FeN3O3Br (P63mc) was studied in rVV10 (remark: doubtful), where its electron band mass equals 5.43 mₑ.
Within SG4, Ba2Mg2PBiO (Cm) is found to have an electron band mass of 0.28 mₑ.
C12H10P2Te2 (P1) was studied in r2SCAN+D3(BJ) (remark: doubtful), where its electron band mass equals 2.39 mₑ.
Within MS2, icosahedral boron arsenide (B6As) (shear strain of +0.75% between the [0001] and [11-20] directions) (remark: doubtful) is found to have an electron band mass of 0.33 mₑ.
Sn2H2Cl4 (P21/c) (external pressure of 0.5 GPa) was studied in r2SCAN+rVV10 (remark: doubtful), where its electron band mass equals 1.44 mₑ.
Within PBEsol+D3(BJ), K3TeF (Pm-3m) is found to have an electron band mass of 0.27 mₑ.
ZrS3 (Cmcm) (external pressure of 1.5 GPa) was studied in HSE06+D3, where its electron band mass equals 0.70 mₑ.
In3P2As (P-4m2) (P-4m2-ordered, unlike-pair fraction 44%) was studied in r²SCAN, where its electron band mass equals 0.05 mₑ.
AgBSi4N4 (P-43m) was studied in PBEsol, where its electron band mass equals 0.48 mₑ.
Within r2SCAN+D3(BJ)-ATM, C10H5ClO3 (P-1) is found to have an electron band mass of 7.00 mₑ.
C18H10Cl2O2S2 (P-1) (+0.75% [100] uniaxial strain) was studied in rVV10 (remark: doubtful), where its electron band mass equals 4.82 mₑ.
Cd3Hg2S5 (Imm2) was studied in r²SCAN, where its electron band mass equals 0.09 mₑ.
Al7P2AsSb4 (R3m) (fixed Ga7P2AsSb4 cell) was studied in PBEsol, where its electron band mass equals 0.14 mₑ.
LiMgAsO4 (I-4) was studied in HSE06, where its electron band mass equals 0.49 mₑ.
Within PBEsol, SiSn (P3m1) (-2.25% (0001) biaxial strain, out-of-plane dimension fixed) is found to have an electron band mass of 0.26 mₑ.
BaSr3Zr4O12 (P-42m) was studied in r²SCAN, where its electron band mass equals 0.67 mₑ.
Ba4SnCl10 (I4/m) was studied in r²SCAN (remark: doubtful), where its electron band mass equals 1.90 mₑ.
Mg2CuScS4 (I-42m) was studied in optB88-vdW, where its electron band mass equals 1.12 mₑ.
Within rVV10, C6H8As2 (P21/c) (external pressure of 8 GPa) is found to have an electron band mass of 0.67 mₑ.
La2STeH2 (P-3m1) (+2% [1-100] uniaxial strain) was studied in MVS, where its electron band mass equals 0.40 mₑ.
Within r²SCAN, In2CS (P-4m2) is found to have an electron band mass of 0.07 mₑ.
Within PBEsol, Sr2Y2O5 (P4/mmm) (on the lattice of Sr2Sc2O5) is found to have an electron band mass of 0.38 mₑ.
Within PBEsol, CsKCa2P2 (P4mm) is found to have an electron band mass of 0.29 mₑ.
AuP3O8 (C2/m) was studied in LDA, where its electron band mass equals 0.65 mₑ.